Calculated properties

At the PBEsol on HSE06 geometries level, a pair made of a Si vacancy and a C-on-Si antisite defect (V(Si)–C(Si)) in 4H-silicon carbide (4H polytype, charge -1, spin 3/2, on the hexagonal site of Si and the quasi-cubic site of Si, about Cs symmetry, nucleus: C with 1 C at 1.69 Å and 3 Si at 1.93 to 1.94 Å, 2.73 Å from the atom with the most spin) shows a carbon-13 contact hyperfine coupling of 13.2 MHz, an anisotropic ¹³C HFC A_aniso (A∥ = A_iso + 2A_aniso) of -0.93 MHz and a N↑ − N↓ in the atom's Voronoi cell of 0.074 electrons.